a t-phase (P42/nmc) Hf0.5Zr0.5O2(100) capacitor with shorted top and bottom Ir(110) electrodes (8 cation planes thick, ordered alloy, clamped to the polar phase's lattice, pseudocubic indices, fourfold axis in the plane along the polar phase's long axis, fcc Ir strained to fit the film, abrupt single-domain model) was studied in PBEsol on r2SCAN+rVV10 geometries (remark: the same calculation in HSE06 missed its lab check), where its electron barrier (mean of both interfaces) equals 1.69 eV and its hole barrier (mean of both interfaces) equals 2.56 eV.

a ferroelectric Pca2_1 HfO2(001) film sandwiched between N-terminated TiN(111) electrodes under short-circuit conditions (abrupt monodomain MFM stack, ferroelectric of 8 cation layers, rs-TiN strained to its lattice, P with respect to cubic fluorite) was studied in r2SCAN+rVV10 (remark: the same calculation in HSE06 missed its lab check; an electrode reconstructed), where its electron barrier (interface that the polarization points away from) equals 2.91 eV, its electron barrier (interface that the polarization points toward) equals 4.81 eV, its hole barrier (interface that the polarization points away from) equals 2.16 eV and its hole barrier (interface that the polarization points toward) equals 0.27 eV.

Within PBEsol with a finer k-mesh on r2SCAN+rVV10 geometries, a wurtzite GaN (0001) film sandwiched between short-circuited LaO-terminated LaNiO3(001) electrodes (8 cation planes, cubic perovskite LaNiO3 electrodes strained to the film, single domain) (remark: the same calculation in HSE06 missed its lab check; an electrode reconstructed; an interface reacted; in GaN, electron barriers came out too high and hole barriers too low) is found to have an electron barrier (interface that the polarization points away from) of 1.23 eV, an electron barrier (interface that the polarization points toward) of 0.34 eV, a hole barrier (interface that the polarization points away from) of 0.69 eV and a hole barrier (interface that the polarization points toward) of 1.59 eV.

Within HSE06 band edges on the r2SCAN+rVV10 line-up, a P42/nmc-phase Hf0.5Zr0.5O2(100) slab between two Ta-terminated TaN(111) contacts held at the same potential (8 cation planes thick, ordered alloy, clamped to the polar phase's lattice, pseudocubic indices, fourfold axis in the plane along the polar phase's long axis, rock-salt TaN strained to fit the film, abrupt single-domain model) (remark: this method missed its lab check; some inner layers became distorted; an electrode reconstructed; rough, as the potential in the film isn't linear) is found to have an electron barrier (mean of both interfaces) of 0.93 eV and a hole barrier (mean of both interfaces) of 4.92 eV.

a wurtzite Ga0.67Sc0.33N(0001) film sandwiched between Al-terminated RuAl(001) electrodes under short-circuit conditions (RuAl of CsCl structure type constrained to the film's in-plane cell, ordered alloy 8 cationic layers thick with minority cations along zigzag chains, one domain, sharp interfaces) was studied in r2SCAN+rVV10 (remark: the same calculation in HSE06 missed its lab check), where its electron barrier (interface that the polarization points away from) equals 1.23 eV, its electron barrier (interface that the polarization points toward) equals 1.01 eV, its hole barrier (interface that the polarization points away from) equals 2.26 eV and its hole barrier (interface that the polarization points toward) equals 2.47 eV.

Within r2SCAN+rVV10, a ferroelectric Pca2_1 Hf0.5Zr0.5O2(001) film sandwiched between Ti-terminated TiN(111) electrodes under short-circuit conditions (thickness 8 cation planes, ordered alloy, rock-salt TiN strained to the film's in-plane lattice, abrupt single-domain, P relative to the cubic fluorite reference, Mo in place of the metal of the top interface's first electrode plane, P oriented away from the top interface) (remark: the same calculation in HSE06 missed its lab check; the film became distorted at an interface) is found to have an electron barrier (interface that the polarization points away from) of 1.37 eV, an electron barrier (interface that the polarization points toward) of 0.39 eV, a hole barrier (interface that the polarization points away from) of 3.20 eV and a hole barrier (interface that the polarization points toward) of 4.17 eV.

a polar tetragonal (P4mm) PbZr0.5Ti0.5O3(001) slab between the (001) faces of two short-circuited vanadium electrodes (16 cation planes thick, ending in (Zr,Ti)O2 below and PbO above, ordered alloy, bcc V strained to fit the film, single domain, polarized away from the top interface) was studied in spin-polarized r2SCAN+rVV10 on geometries relaxed without spin (remark: the same calculation in HSE06 missed its lab check; the electrode is strained by up to 5.3%; an interface reacted; carriers spilled into the film in r2SCAN+rVV10, so barriers and fields reflect a pinned band edge, not the interface), where its electron barrier (interface that the polarization points away from) equals 1.21 eV, its electron barrier (interface that the polarization points toward) equals -0.31 eV, its hole barrier (interface that the polarization points away from) equals 1.62 eV and its hole barrier (interface that the polarization points toward) equals 3.14 eV.

a shorted capacitor of wurtzite Ga0.67Sc0.33N (0001) between Al-ended IrAl(001) electrodes (8 cation planes thick, ordered alloy with zigzag chains of the rarer cation, CsCl-type IrAl strained to fit the film, abrupt single-domain model) was studied in LDA on r2SCAN+rVV10 geometries (remark: the same calculation in HSE06 missed its lab check), where its electron barrier (interface that the polarization points away from) equals 0.48 eV, its electron barrier (interface that the polarization points toward) equals 1.62 eV, its hole barrier (interface that the polarization points away from) equals 2.62 eV and its hole barrier (interface that the polarization points toward) equals 1.48 eV.

Within PBEsol on r2SCAN+rVV10 geometries, a shorted capacitor of wurtzite Ga0.67Sc0.33N (0001) between V-ended VN(111) electrodes (8 cation planes thick, ordered alloy with zigzag chains of the rarer cation, rock-salt VN strained to fit the film, single domain) (remark: the same calculation in HSE06 missed its lab check; an interface reacted; rough, as the potential in the film isn't linear) is found to have an electron barrier (interface that the polarization points away from) of 0.94 eV, an electron barrier (interface that the polarization points toward) of 0.96 eV, a hole barrier (interface that the polarization points away from) of 2.05 eV and a hole barrier (interface that the polarization points toward) of 2.03 eV.

a wurtzite Al0.75Y0.25N(0001) film sandwiched between C-terminated TaC(111) electrodes under short-circuit conditions (ferroelectric: 8 cation layers, single domain, ordering: zigzag minority-cation chains, electrodes: rock-salt TaC strained to the ferroelectric, interfaces: abrupt) was studied in HSE06 band edges on the r2SCAN+rVV10 line-up (remark: this method missed its lab check; the electrode is strained by up to 6.2%), where its electron barrier (interface that the polarization points away from) equals 1.28 eV, its electron barrier (interface that the polarization points toward) equals 2.21 eV, its hole barrier (interface that the polarization points away from) equals 2.75 eV and its hole barrier (interface that the polarization points toward) equals 1.82 eV.

a shorted capacitor of polar (Pca21) Hf0.5Zr0.5O2 (111) between Ru(0001) electrodes (6 cation planes thick, ordered alloy, hcp Ru strained to fit the film, abrupt single-domain model, polarization counted from cubic fluorite, with V in place of all the outermost cations and 1/2 O added for each outermost cation at its top interface, polarized toward the top interface) was studied in PBEsol with a finer k-mesh on r2SCAN+rVV10 geometries (remark: the same calculation in HSE06 missed its lab check; sensitive to spin; the film became distorted at an interface), where its electron barrier (interface that the polarization points away from) equals 1.64 eV, its electron barrier (interface that the polarization points toward) equals 2.34 eV, its hole barrier (interface that the polarization points away from) equals 2.37 eV and its hole barrier (interface that the polarization points toward) equals 1.66 eV.

a short-circuited Ru(0001)/ZrO2(111)/Ru(0001) capacitor with a polar Pca2_1 film (6 cation planes thick, hcp Ru strained to fit the film, abrupt single-domain model, polarization counted from cubic fluorite, with 1/2 O removed for each outermost cation at its top interface, polarized away from the top interface) was studied in LDA on r2SCAN+rVV10 geometries (remark: the same calculation in HSE06 missed its lab check), where its electron barrier (interface that the polarization points away from) equals 1.15 eV, its electron barrier (interface that the polarization points toward) equals 1.51 eV, its hole barrier (interface that the polarization points away from) equals 2.60 eV and its hole barrier (interface that the polarization points toward) equals 2.24 eV.

Within HSE06 band edges on the r2SCAN+rVV10 line-up, a short-circuited metal-ferroelectric-metal capacitor with (001)-oriented Pca21 Hf0.5Zr0.5O2 and RuAl(110) electrodes (8 cation monolayers, ordered alloy, CsCl-type RuAl adapted to the film's in-plane lattice, sharp single-domain model, polarization taken relative to cubic fluorite, top interface with 1/2 additional H per outermost cation, polarization pointing from the top interface toward the bottom) (remark: this method missed its lab check) is found to have an electron barrier (interface that the polarization points away from) of 1.90 eV, an electron barrier (interface that the polarization points toward) of 2.12 eV, a hole barrier (interface that the polarization points away from) of 3.87 eV and a hole barrier (interface that the polarization points toward) of 3.65 eV.

a short-circuited W(110)/Hf0.5Zr0.5O2(001)/W(110) capacitor with a polar Pca2_1 film (8 cation monolayers, chemically ordered alloy, epitaxially strained bcc W, ideal abrupt monodomain, nonpolar reference cubic fluorite, Ta substituted for the electrode metal in the plane next to the film at the top interface, P pointing into the top interface) was studied in RPBE on r2SCAN+rVV10 geometries (remark: the same calculation in HSE06 missed its lab check), where its electron barrier (interface that the polarization points away from) equals 1.34 eV, its electron barrier (interface that the polarization points toward) equals 1.26 eV, its hole barrier (interface that the polarization points away from) equals 2.81 eV and its hole barrier (interface that the polarization points toward) equals 2.89 eV.

Within r2SCAN+rVV10, a shorted capacitor of wurtzite Al0.67Sc0.33N (0001) between Pt(111) electrodes (8 cation planes thick, ordered alloy with zigzag chains of the rarer cation, fcc Pt strained to fit the film, abrupt single-domain model, with Ti in place of the metal of the electrode's first plane at its top interface, polarized away from the top interface) (remark: the same calculation in HSE06 missed its lab check; an electrode reconstructed) is found to have an electron barrier (interface that the polarization points away from) of 0.54 eV, an electron barrier (interface that the polarization points toward) of 2.27 eV, a hole barrier (interface that the polarization points away from) of 2.88 eV and a hole barrier (interface that the polarization points toward) of 1.14 eV.

Within PBEsol with a finer k-mesh on r2SCAN+rVV10 geometries, (0001)-oriented wurtzite AlN between shorted (001)-oriented nickel electrodes (t_FE = 8 cation layers, Ni (FCC) strained to match the FE, single domain, abrupt metal/FE interfaces) (remark: the same calculation in HSE06 missed its lab check; the electrode is strained by up to 5.8%) is found to have an electron barrier (interface that the polarization points away from) of 2.52 eV, an electron barrier (interface that the polarization points toward) of 2.63 eV, a hole barrier (interface that the polarization points away from) of 1.70 eV and a hole barrier (interface that the polarization points toward) of 1.59 eV.

Within RPBE on r2SCAN+rVV10 geometries, a ferroelectric Pca2_1 Hf0.5Zr0.5O2(001) film sandwiched between N-terminated ZrN(111) electrodes under short-circuit conditions (8 cation layers, ordered alloy, rock-salt ZrN strained to match the film, abrupt interfaces, single domain, polarization referenced to cubic fluorite) (remark: the same calculation in HSE06 missed its lab check; the electrode is strained by up to 6.7%; an electrode reconstructed) is found to have an electron barrier (interface that the polarization points away from) of 0.60 eV, an electron barrier (interface that the polarization points toward) of 1.10 eV, a hole barrier (interface that the polarization points away from) of 3.58 eV and a hole barrier (interface that the polarization points toward) of 3.08 eV.

Within r2SCAN+rVV10, (0001)-oriented wurtzite Al0.67Sc0.33N between shorted (110)-oriented molybdenum electrodes (8 cation planes thick, ordered alloy with zigzag chains of the rarer cation, bcc Mo strained to fit the film, abrupt single-domain model, with Nb in place of the metal of the electrode's first plane at its top interface, polarized toward the top interface) (remark: the same calculation in HSE06 missed its lab check) is found to have an electron barrier (interface that the polarization points away from) of 1.05 eV, an electron barrier (interface that the polarization points toward) of 1.37 eV, a hole barrier (interface that the polarization points away from) of 2.28 eV and a hole barrier (interface that the polarization points toward) of 1.97 eV.

a shorted capacitor with a tetragonal BaTiO3 (001) ferroelectric layer (P4mm) on SrRuO3(001) with SrO termination and under Ag(001) (film 17 cation planes thick, TiO2-terminated, cubic perovskite SrRuO3 and fcc Ag both strained to fit the film, abrupt interfaces and a single domain, polarized downward) was studied in r2SCAN+rVV10 (remark: the same calculation in HSE06 missed its lab check; sensitive to spin; carriers spilled into the film in r2SCAN+rVV10, so barriers and fields reflect a pinned band edge, not the interface), where its electron barrier (interface that the polarization points away from) equals -0.05 eV, its electron barrier (interface that the polarization points toward) equals 0.13 eV, its hole barrier (interface that the polarization points away from) equals 2.27 eV and its hole barrier (interface that the polarization points toward) equals 2.10 eV.

Within PBEsol on r2SCAN+rVV10 geometries, a ferroelectric Pca2_1 Hf0.5Zr0.5O2(001) film sandwiched between O-terminated RuO2(100) electrodes under short-circuit conditions (8 cation planes thick, ordered alloy, rutile RuO2 strained to fit the film, abrupt single-domain model, polarization counted from cubic fluorite, with 1 O added for each outermost cation at its top interface, polarized away from the top interface) (remark: the same calculation in HSE06 missed its lab check; sensitive to spin) is found to have an electron barrier (interface that the polarization points away from) of 3.41 eV, an electron barrier (interface that the polarization points toward) of 1.73 eV, a hole barrier (interface that the polarization points away from) of 0.63 eV and a hole barrier (interface that the polarization points toward) of 2.31 eV.

Within spin-polarized r2SCAN+rVV10 on geometries relaxed without spin, a short-circuited IrO2(100)/HfO2(001)/IrO2(100) capacitor with O-terminated electrodes and monoclinic P21/c HfO2 (8 cation planes thick, clamped to the polar phase's lattice, twofold axis a along the polar phase's long axis, rutile IrO2 strained to fit the film, abrupt single-domain model) (remark: the same calculation in HSE06 missed its lab check; the electrode is strained by up to 5.1%; an electrode reconstructed) is found to have an electron barrier (mean of both interfaces) of 2.71 eV and a hole barrier (mean of both interfaces) of 1.91 eV.

a short-circuited Ni(110)/Hf0.5Zr0.5O2(001)/Ni(110) capacitor with a polar Pca2_1 film (8 cation layers, ordered cation arrangement, fcc nickel pseudomorphic to the film, single ferroelectric domain, abrupt junctions, P relative to centrosymmetric cubic fluorite) was studied in PBEsol with a finer k-mesh on r2SCAN+rVV10 geometries (remark: the same calculation in HSE06 missed its lab check), where its electron barrier (interface that the polarization points toward) equals 2.41 eV and its hole barrier (interface that the polarization points toward) equals 1.64 eV.

a shorted capacitor with a tetragonal BaTiO3 (001) ferroelectric layer (P4mm) on SrRuO3(001) with SrO termination and under Pd(001) (film of 17 cation planes, TiO2-terminated on both sides, cubic SrRuO3 perovskite and fcc palladium adopting the film's in-plane lattice, abrupt single-domain model, polarized away from the top interface by spontaneous reversal from the opposite polarity) was studied in PBEsol on r2SCAN+rVV10 geometries (remark: the same calculation in HSE06 missed its lab check; sensitive to spin; a band edge is near the Fermi level in r2SCAN+rVV10, so carriers may spill into the film), where its electron barrier (interface that the polarization points away from) equals 0.37 eV, its electron barrier (interface that the polarization points toward) equals 0.03 eV, its hole barrier (interface that the polarization points away from) equals 1.45 eV and its hole barrier (interface that the polarization points toward) equals 1.79 eV.

a short-circuited W(110)/HfO2(001)/W(110) capacitor with a polar Pca2_1 film (8 cation planes thick, bcc W strained to fit the film, abrupt single-domain model, polarization counted from cubic fluorite, with 1 O removed for each outermost cation at its top interface, polarized toward the top interface) was studied in PBEsol with a finer k-mesh on r2SCAN+rVV10 geometries (remark: the same calculation in HSE06 missed its lab check), where its electron barrier (interface that the polarization points away from) equals 1.41 eV, its electron barrier (interface that the polarization points toward) equals 0.59 eV, its hole barrier (interface that the polarization points away from) equals 2.93 eV and its hole barrier (interface that the polarization points toward) equals 3.75 eV.

a shorted capacitor of polar (Pca21) ZrO2 (001) between Hf(0001) electrodes (8 cation planes thick, hcp Hf strained to fit the film, abrupt single-domain model, polarization counted from cubic fluorite) was studied in PBEsol on r2SCAN+rVV10 geometries (remark: the same calculation in HSE06 missed its lab check), where its electron barrier (interface that the polarization points away from) equals 0.58 eV, its electron barrier (interface that the polarization points toward) equals 0.42 eV, its hole barrier (interface that the polarization points away from) equals 3.25 eV and its hole barrier (interface that the polarization points toward) equals 3.40 eV.

(0001)-oriented wurtzite Al0.67Sc0.33N between shorted (110)-oriented tungsten electrodes (8 cation planes thick, ordered alloy with zigzag chains of the rarer cation, bcc W strained to fit the film, abrupt single-domain model, with 2/3 N added for each outermost cation at its top interface, polarized away from the top interface) was studied in TASK on r2SCAN+rVV10 geometries (remark: the same calculation in HSE06 missed its lab check; an electrode reconstructed), where its electron barrier (interface that the polarization points away from) equals 2.37 eV, its electron barrier (interface that the polarization points toward) equals 1.82 eV, its hole barrier (interface that the polarization points away from) equals 1.52 eV and its hole barrier (interface that the polarization points toward) equals 2.07 eV.

a ferroelectric Pca2_1 ZrO2(001) film sandwiched between Ti-terminated TiN(111) electrodes under short-circuit conditions (8 cation planes thick, rock-salt TiN strained to fit the film, abrupt single-domain model, polarization counted from cubic fluorite, with 1 O removed for each outermost cation at its top interface, polarized away from the top interface) was studied in PBEsol with a finer k-mesh on r2SCAN+rVV10 geometries (remark: the same calculation in HSE06 missed its lab check; a band edge is near the Fermi level in r2SCAN+rVV10, so carriers may spill into the film; electrons in the film probably pin an interface's barrier), where its electron barrier (interface that the polarization points away from) equals 0.93 eV, its electron barrier (interface that the polarization points toward) equals 0.27 eV, its hole barrier (interface that the polarization points away from) equals 2.94 eV and its hole barrier (interface that the polarization points toward) equals 3.61 eV.

a polar tetragonal (P4mm) PbTiO3(001) slab between the (001) faces of two short-circuited iridium electrodes (N = 16 cation planes, terminations TiO2 (bottom) and PbO (top), Ir electrodes, fcc, in-plane lattice set by the film, sharp interfaces, single domain, P away from the top interface) was studied in PBEsol with a finer k-mesh on r2SCAN+rVV10 geometries (remark: the same calculation in HSE06 missed its lab check; carriers spilled into the film in r2SCAN+rVV10, so barriers and fields reflect a pinned band edge, not the interface), where its electron barrier (interface that the polarization points away from) equals 0.60 eV, its electron barrier (interface that the polarization points toward) equals -0.41 eV, its hole barrier (interface that the polarization points away from) equals 1.03 eV and its hole barrier (interface that the polarization points toward) equals 2.05 eV.

FE PbTiO3 (tetragonal, P4mm, (001) orientation) between the Ru-terminated faces of two RuAl(001) electrodes shorted together (16 cation planes, TiO2/PbO terminated (bottom/top), CsCl-type RuAl electrodes strained to the film, abrupt monodomain model, P pointing away from the top interface) was studied in LDA on r2SCAN+rVV10 geometries (remark: the same calculation in HSE06 missed its lab check; the electrode is strained by up to 8.0%; carriers spilled into the film in r2SCAN+rVV10, so barriers and fields reflect a pinned band edge, not the interface), where its electron barrier (interface that the polarization points away from) equals 0.25 eV, its electron barrier (interface that the polarization points toward) equals -0.24 eV, its hole barrier (interface that the polarization points away from) equals 1.37 eV and its hole barrier (interface that the polarization points toward) equals 1.85 eV.

a wurtzite ZnO(0001) film sandwiched between Ta-terminated TaC(111) electrodes under short-circuit conditions (film: 8 cation layers, single domain, electrodes: rock-salt TaC strained to film) was studied in HSE06 band edges on the r2SCAN+rVV10 line-up (remark: this method missed its lab check; an interface reacted; sensitive to the k-mesh; carriers spilled into the film in r2SCAN+rVV10, so barriers and fields reflect a pinned band edge, not the interface), where its electron barrier (interface that the polarization points away from) equals -0.60 eV, its electron barrier (interface that the polarization points toward) equals 0.46 eV, its hole barrier (interface that the polarization points away from) equals 3.15 eV and its hole barrier (interface that the polarization points toward) equals 2.09 eV.

Within PBEsol on r2SCAN+rVV10 geometries, a shorted capacitor of polar (Pca21) HfO2 (001) between Mo(110) electrodes (8 cation planes thick, bcc Mo strained to fit the film, abrupt single-domain model, polarization counted from cubic fluorite, with 1/2 O added and 1/2 H added for each outermost cation at its top interface, polarized toward the top interface) (remark: the same calculation in HSE06 missed its lab check) is found to have an electron barrier (interface that the polarization points away from) of 1.58 eV, an electron barrier (interface that the polarization points toward) of 1.49 eV, a hole barrier (interface that the polarization points away from) of 2.80 eV and a hole barrier (interface that the polarization points toward) of 2.88 eV.

a metal-ferroelectric-metal stack of (001)-oriented Pca2_1 Hf0.5Zr0.5O2 and Nb(001) electrodes at zero bias (thickness 8 cation planes, chemically ordered alloy, bcc-Nb strained in plane to the ferroelectric, atomically sharp interfaces, monodomain, polarization with respect to the cubic fluorite phase) was studied in RPBE on r2SCAN+rVV10 geometries (remark: the same calculation in HSE06 missed its lab check), where its electron barrier (interface that the polarization points away from) equals 1.22 eV, its electron barrier (interface that the polarization points toward) equals 0.94 eV, its hole barrier (interface that the polarization points away from) equals 2.93 eV and its hole barrier (interface that the polarization points toward) equals 3.21 eV.